Computed values

Compound	System	Functional	Remark	Result
hydroxylated α-Al₂O₃(0001) surface with 15.3 bridging OH groups per nm²	N atom (in C12H29N3Ta; bonded to 2 C and Ta; one of 2 alike) of the adsorbed product of the step O-H* + Ta(NtBu)(NEt2)3 → O-Ta(NtBu)(NEt2)2* + HNEt2, 0.73 nm⁻² coverage	HSE06 ΔSCF on r2SCAN+rVV10 geometries	not checked against measurements; the product may have lower forms	core-level N 1s binding-energy shift (relative to N bonded to 2 C and Ta in gaseous Ta(NtBu)(NEt2)3) -1.43 eV
wurtzite aluminum nitride	complex formed by a Ca dopant on an Al site and the H interstitial, charge 0, atom: N with 3 Al at 1.83 to 1.84 Å and 1 Ca at 2.19 Å, 2.2 Å from the defect	PBEsol ΔSCF on r2SCAN geometries	such values missed their lab check	core-level N 1s binding-energy shift (relative to the perfect crystal) -0.93 eV
monoclinic hafnia	complex formed by a N dopant on an O site and a Ti dopant on a Hf site, charge -1, on the O site with 4 Hf at 2.14 to 2.25 Å, atom: N with 1 Ti at 1.94 Å and 3 Hf at 2.16 to 2.25 Å, part of the defect	r2SCAN ΔSCF	such values missed their lab check	core-level N 1s binding-energy shift (relative to N on O's site at charge -1) 0.21 eV; initial-state part of the N 1s shift (relative to N on O's site at charge -1) 0.43 eV; final-state (screening) part of the N 1s shift (relative to N on O's site at charge -1) -0.22 eV
amorphous Si₃N₄ surface bearing 4.3 F nm⁻² and 4.3 NH nm⁻²	N atom (bonded to 3 H, and to Si of the surface; donating an H bond to N) of intact adsorbed NH3, 0.86 nm⁻² coverage	r2SCAN ΔSCF on r2SCAN+rVV10 geometries	not checked against measurements; one small patch, and a learned potential made the glass; the surface is metastable, as it has a lower form	core-level N 1s binding-energy shift (relative to N bonded to 3 H in gaseous NH3) 0.71 eV; initial-state part of the N 1s shift (relative to N bonded to 3 H in gaseous NH3) 2.68 eV; final-state (screening) part of the N 1s shift (relative to N bonded to 3 H in gaseous NH3) -1.97 eV